DFT results

Formula & Space group & System & Method & Remark & Result \\
\hline
Mg3Pt7 & C2/m & (100) surface, 20.8 Å film & DFT (PBEsol) & - & density of states within about 0.2 eV of the Fermi level 0.641 states/eV per atom \\
Cs2CaCdI6 & - & thin film exposing the (10-10) face, thickness ≈ 7 Å, Cl substituted for the outermost I & DFT (r2SCAN) & - & electron affinity 2.22 eV \\
CoPdNi & P3m1 & - & DFT (LDA) & - & density of states within about 0.4 eV of the Fermi level 1.304 states/eV per atom; spin polarisation near the Fermi level -57.22 %; largest spin moment on one atom 1.769 μB \\
Ti3VCo4 & P4/mmm, no. 123 & Mg incorporated on the Ti sublattice (14-fold site), 1 out of 12 & DFT (PBEsol) & doubtful & net spin moment of the cell 15.81 μB \\
V2OF4 & C2/c, no. 15 & - & r2SCAN+rVV10 & doubtful & hole mass (harmonic mean over directions) 7.724 m_e \\
HfTa4N4 & I4/m, no. 87 & - & DFT (r2SCAN) & - & formation energy -1.16 eV/atom \\
Ti3Mo2Al & P4/mmm & neutral Al-on-Mo antisite, 24-atom cell & r2SCAN+rVV10 & - & density of states within about 0.4 eV of the Fermi level 0.867 states/eV per atom \\
CaNiCu4 & P-6m2, no. 187 & - & BLYP & doubtful: it includes the strain energy of another functional's geometry & formation energy -0.20 eV/atom \\
CoSn4 & Ccce, no. 68 & - & r2SCAN-L & doubtful: it includes the strain energy of another functional's geometry & formation energy 0.06 eV/atom \\
Y2Pt4InGa & P-3m1, no. 164 & (10-10) slab, d_slab = 11.5 Å & HISS+SOC & - & density of states within about 0.2 eV of the Fermi level 0.406 states/eV per atom \\
Si2GeC2 & Cm, no. 8 & - & DFT (LDA) & - & formation energy 0.13 eV/atom \\
GaAlSb2 & Pmn21 & (100) surface, 4.3 Å film & LAK & - & calculated band gap 1.69 eV \\